Calculated properties

polar orthorhombic (Pca21) Hf0.5Zr0.5O2 with Sn on 6.25% of the cation sites, stress-free, one quasi-random Hf15Zr15Sn2O64 cell, single domain, axis 1 the long one and 3 along the polarization as counted from fluorite; r2SCAN+rVV10 (remark: not checked against measurements); C11 357 GPa; C22 397 GPa; C33 383 GPa; C23 125 GPa; C13 96 GPa; C12 138 GPa
gas-phase dissociative electron attachment e⁻ + IrCp(CO)(PF3) → IrCp(CO) + PF3⁻; PBE0-D3(BJ)//ωB97X-D3(BJ) (remark: not checked against measurements; a ground state's spin is unsure); thermochemical threshold at 0 K 3.24 eV
an adatom of Au on free-standing monolayer SnS (puckered); dielectric-dependent range-separated hybrid r2SCAN; upper limit of the stable charge-state range 1 e; lower end of the range of stable charges -1 e
the gas-phase reaction SbEt2 → SbEt + Et; a collision-limit estimate on ωB97M(2)//PBE0-D3(BJ) (remark: not checked against measurements); log10(k∞,max/s⁻¹) at 200 °C -4.1; log10(k∞,max/s⁻¹) at 300 °C 0.0; log10(k∞,max/s⁻¹) at 400 °C 2.9
adsorbed layer of H atoms on Co/Si-terminated CoSi(100), in-plane cell area 1.17 nm²; r2SCAN+rVV10//rev-vdW-DF2 (remark: not checked against measurements; the slab's lower magnetic state isn't used); average formation energy per adsorbate with respect to H2 gas, 0.9 adsorbates/nm² -0.28 eV; average formation energy per adsorbate with respect to H2 gas, 7.7 adsorbates/nm² -0.35 eV; average formation energy per adsorbate with respect to H2 gas, 10.2 adsorbates/nm² -0.36 eV; average formation energy per adsorbate with respect to H2 gas, 12.8 adsorbates/nm² -0.31 eV; average formation energy per adsorbate with respect to H2 gas, 15.4 adsorbates/nm² -0.27 eV; average formation energy per adsorbate with respect to H2 gas, 17.9 adsorbates/nm² -0.24 eV
aqueous conversion of [NbO(C2O4)(OH)2(H2O)]⁻ (distorted octahedral, singlet, ligand bound by 2 carboxyl O) to [NbO(C2O4)(OH)2]⁻ (square pyramidal, singlet, ligand bound by 2 carboxyl O), balanced by liquid water; ligand, in any protonation state: oxalate; ωB97M-V/SMD//B3LYP-D4 with no outer waters (remark: not checked against measurements); ΔG° at 25 °C 7.4 kJ/mol
a-In–Ga–Zn–O with cation ratio In:Ga:Zn = 5:1:3, O atom (of a hydroxyl; neighbours Zn at 2.01 Å (which has 4 O), In at 2.17 Å (5 O), In at 2.30 Å (6 O); H at 1.002 Å; 1.0 Å from the defect) at interstitial H (charge +1; as a hydroxyl; nearest metals Zn at 2.2 Å, Ga at 2.5 Å, In at 2.7 Å, In at 2.7 Å and In at 2.7 Å); r2SCAN (remark: such values missed their lab check; a learned potential made the glass; the structure isn't a minimum in HSE06); C_Q (e²qQ/h) of ¹⁷O -3.89 MHz; asymmetry parameter of the nuclear quadrupole interaction 0.77
polar orthorhombic (Pca21) ZrO2 with Ni on 3.12% of the cation sites and compensating vacancies on 1.56% of the O sites, stress-free, one quasi-random Zr31NiO63 cell; r2SCAN+rVV10; cell volume normalised by the number of cation sites 33.92 Å³; ⟨δ_polar⟩ of the anions from fluorite sites 0.269 angstrom; total magnetization of the cell, spin only, initialized ferromagnetically 2 μB
bare Ru(0001) surface, reaction MoO2Cl2 → MoO2Cl* + Cl* at a full inhibitor layer of pyridine (bound by pyridine → pyridine*; 2.5 per nm²), A = 1.57 nm² per cell; optB88-vdW//r2SCAN+rVV10 (remark: not checked against measurements; the inhibitors move aside, over an unknown barrier); E(adsorbed products) − E(separated reactants) -2.78 eV
zinc-blende SiGe (space group F-43m), vacancy of Si, an ordered alloy, charge -2, spin 1, about C3v symmetry, nucleus: Ge with 4 Si at 2.40 to 2.41 Å, 4.1 Å from the atom with the most spin, mean of 3 alike; PBEsol on HSE06 geometries (remark: the ground state is unsure); integrated spin magnetization in the atom's Voronoi volume 0.023 electrons
YAG (YAG) (space group Ia-3d), Si dopant on an O site; G0W0@r2SCAN + r2SCAN relaxation energies (remark: a charge may not be stable; the host's gap may be too narrow; not converged with the cell's size; not checked against measurements); ε(0/−) − Ev 5.94 eV; ε(−/2−) − Ev 6.00 eV
NiSi (space group Pnma), interstitial F, another low site, F takes a site of Si and pushes that atom out, F next to 1 Si and 2 Ni, host Si displaced off the lattice sites, 0.64 Å from the nearest ideal Si site; r2SCAN+rVV10 on rescaled r2SCAN geometries (remark: not checked against measurements); relative energy (above r2SCAN's most stable site, which has F next to 1 Si and 2 Ni, host Si displaced off the lattice sites; without zero-point energy) 0.14 eV
amorphous In-Ga-Zn oxide (In:Ga:Zn = 1:1:4), O atom (neighbours Ga at 1.83 Å (which has 3 O), Zn at 1.94 Å (4 O), Zn at 1.99 Å (4 O), In at 2.53 Å (5 O); 2.96 Å from the defect) at an O vacancy (charge +1; the missing O was bonded to 1 Ga and 2 Zn; nearest metals Ga at 1.7 Å, Zn at 1.9 Å, Zn at 2.8 Å, Ga at 3.3 Å and Zn at 3.4 Å); HSE06 on r2SCAN geometries (remark: not checked against measurements; a learned potential made the glass; this form is never the stable one in HSE06); ¹⁷O Fermi contact term -27.5 MHz; principal value of A(¹⁷O) with the smallest magnitude -15.1 MHz; intermediate-magnitude principal component of the oxygen-17 hyperfine interaction -15.5 MHz; largest-magnitude ¹⁷O A-tensor principal component -51.9 MHz
monoclinic HfO2 (space group P21/c), vacancy of Hf, net spin 1 μB at charge -1 and 0 μB at charge -2, in a metastable form at charge -2; HISS + one-dimensional multiphonon theory with HSE06 coupling (remark: one charge is never the lowest (negative U); one vibration describes it poorly; the host also self-traps holes; from an extrapolated curve; near or past the s-wave limit, so it only shows fast capture; such values missed their lab check badly, and real capture can be far faster); direct multiphonon hole capture cross-section at 300 K, charge state -2 4e-16 cm²
an O vacancy with 2 N in place of 2 O beside it near the interface of amorphous HfO2 on amorphous In2O3, 2.0 Å into the amorphous HfO2 from interface 1; HISS (remark: one site in one model; includes a wider rearrangement of the stack; the same calculation in HSE06 missed its lab check); (+3/+2) charge transition level above the a-In2O3 VBM 2.47 eV
cubic boron nitride, P at an interstitial site, charge state +1, free-carrier scattering neglected; PBEsol (partly with r2SCAN force constants) + T-matrix and Boltzmann transport (remark: the same calculation in r2SCAN missed its lab check on dopants that give free carriers; the defect's scattering is probably a little low); lattice contribution to the thermal conductivity at 300 K with 1 × 10¹⁷ defects per cm³ 864 W/(m K); phonon heat conductivity for 1 × 10¹⁸ defects per cubic centimetre at 300 K 827 W/(m K); κph (T = 300 K, n_def = 1 × 10¹⁹ cm⁻³) 614 W/(m K); phonon thermal conductivity at 300 K and a defect density of 1 × 10²⁰ cm⁻³ 247 W/(m K)
Al-doped m-HfO2 (P21/c), 6.25 cat% Al, with 1.56% compensating O vacancies, stress-free, Hf30Al2O63 SQS supercell, one configuration; LDA (remark: not checked against measurements); shortest pseudocubic lattice parameter 5.046 angstrom; intermediate-length cell edge in the pseudocubic setting 5.102 angstrom; longest pseudocubic lattice constant 5.216 angstrom
aqueous H3P2O7⁻, singlet, protonated at phosphoryl O ×3; ligand, in any protonation state: pyrophosphate; ωB97M-V/SMD//B3LYP-D4 with no outer waters; most negative IAO atomic charge among the donor atoms -1.12 e; IAO partial charge of the most positively charged hydrogen atom 0.448 e
Si(100)-(2×1), with one H on each dimer atom, etch step H2O2(g) → H2O (near the surface, with no covalent bond to it) + O (on its neighbour Si and a further Si), with the surface's Si-Si parted (the first reaction of H2O2 near the Si-Si back bond of (*Ge)(*Si)(*SiH)SiH; Ge in place of one of the site's Si neighbours), 1.18 nm² cell; transition-state theory on r2SCAN+rVV10 (remark: this method missed its lab check on barriers; another bond may react more easily); log10 of the rate per empty site in s⁻¹ for gas-phase reactant at 1 Torr crossing the barrier at 25 °C -5.7; log10 of the rate per empty site in s⁻¹ for gas-phase reactant at 1 Torr crossing the barrier at 250 °C -2.3; log10 of the rate per empty site in s⁻¹ for gas-phase reactant at 1 Torr crossing the barrier at 600 °C -0.2; log10 of the surface reaction rate constant in s⁻¹ at 25 °C, from the adsorbed state 0.1; log10 of the surface reaction rate constant in s⁻¹ at 250 °C, from the adsorbed state 5.1; log10 of the surface reaction rate constant in s⁻¹ at 600 °C, from the adsorbed state 7.8
Ta segregated to the Σ11 (113)[1-10] symmetric tilt GB in face-centred cubic Ir, occupying Ir lattice sites, 2.72 solutes per nm²; r2SCAN + Landauer transport (remark: this method missed its lab check on pure metals' clean boundaries; may not be converged); additional specific resistance due to the solute 0.15 fΩ m²; RA product 0.435 fΩ m²; mean electron reflection probability 47.0 %; ballistic Landauer conductance per unit area 1.080 ×10¹⁵ S/m²
[Ta(SO3)(OH)3(H2O)]⁰(aq), distorted octahedral, singlet, ligand bound by 2 O; ligand, in any protonation state: sulfite; ωB97M-V/SMD//B3LYP-D4 with no outer waters; HOMO energy -9.893 eV; E_LUMO (possibly a diffuse state) 0.697 eV; implicit-solvent free energy of solvation -173.3 kJ/mol; total dipole μ_tot 12.91 D
monoclinic HfO2 (space group P21/c) with cerium at a cation fraction of 12.5% filling one adjacent cation plane after another, the planes being normal to the polar phase's a axis, no external stress, supercell composition Hf28Ce4O64; LDA; shortest pseudocubic lattice parameter 5.109 angstrom; intermediate-length cell edge in the pseudocubic setting 5.179 angstrom; longest pseudocubic lattice constant 5.248 angstrom
rutile-type TiO2 with 1 In and 1 Ta substituted on the Ti sublattice per 8-formula-unit cell, stress-free P1 phase, most stable arrangement tested, ideal rutile frame with a ≤ b, single-domain state at fixed strain and 0 K; r2SCAN+rVV10 with PBEsol's Born charges and ε∞ (remark: this method missed its lab check; a very soft mode makes the permittivity uncertain along one axis; functionals give different space groups; the cell is polar, so this may be a frozen ferroelectric's response; undoped rutile TiO2 comes out much too soft); orientationally averaged static dielectric constant 435; total (electronic + ionic) dielectric constant along a 570; static permittivity in the b direction 610; static dielectric constant along c 115
pristine Co(0001), C atom (in C8H10O2Ru; bonded to 2 H, C and Ru; one of 2 alike) of the adsorbed product of the step Ru(dmbd)(CO)3 → Ru(dmbd)(CO)2* + CO* (dmbd = 2,3-dimethylbutadiene), surface coverage 1.19 nm⁻²; r2SCAN on r2SCAN+rVV10 geometries (remark: the product may have lower forms); net Bader charge of the carbon atom in the ground state -0.17 e; Bader charge of C with the core hole (hole charge included) -1.21 e; adsorbate Bader electron gain in the core-hole state (overstates charge transfer) 0.83